DFT results

Within DFT (r2SCAN), the (113) surface of Ba2SrB18 in P4/mmm (ending in 9 B over Ba2Sr) is found to have a work function of 3.89 eV.
Within DFT (r2SCAN), a (110)-oriented antiperovskite InSc3C surface (ScInC-terminated, with 2 Sc beneath) is found to have a work function of 3.65 eV.